| Formula | Space group | Method | Result |
|---|---|---|---|
| CeO4Ti | P2_1/c | r2SCAN meta-GGA | volume 12 Å³/atom |
| Ga6P8YZn2 | R-3m | PBEsol, at 300 K with vibrations | V(300 K) from PBEsol including phonons 20.05 Å³/atom |
| vanadium diantimonide (VSb2) | I4/mcm | r2SCAN+D4 | heat of formation -0.1 eV per atom |
| KCaI3 | Cmcm | r2SCAN+rVV10 | heat of formation -1.8 eV per atom |
| BaRhH | P4/mmm | r2SCAN+rVV10, from the Fermi surface | directionally averaged Drude plasma energy 1.19 eV |
| Sr3As10P4 | P21/c | r2SCAN+rVV10 | heat of formation -0.5 eV per atom |
| InNi5P | P4/mmm | linear response in PBEsol | electron-phonon interaction constant λ 0.09 |
| F6K2Po | P-31m | r2SCAN meta-GGA | volume 19 Å³/atom |